First-principles data

[r2SCAN + T-matrix and Boltzmann transport] zinc blende aluminium phosphide (#216), Sn incorporated on the P sublattice, charge +1, 2 unpaired electrons, no free-carrier scattering (remark: this method missed its lab check on dopants that give free carriers; the defect's scattering is probably a little low; leaves out scattering by the defect's spin or reorientation; rough, as its electronic state depends on the k-points): threshold defect concentration (lowering the lattice thermal conductivity at 300 K by 10%) = 1e+18 cm⁻³, threshold defect concentration (lowering the lattice thermal conductivity at 300 K by 50%) = 2.4e+19 cm⁻³
[r2SCAN+rVV10] amorphous HfO₂ with a surface OH density of 6.7 nm⁻², gain peak (mostly the antisymmetric deformation of CH3 bonded to Si) in the infrared difference spectrum (after less before, reacting groups only, field normal to the surface, 20 cm-1 line width) of the step O-H* + SiMe3(NMe2) → O-SiMe3* + HNMe2, 1.2 nm² cell (remark: not checked against measurements; one small patch, and a learned potential made the glass; the product may have lower forms): infrared intensity gained (per cell, as that of one line of the same height) = 1.7 km/mol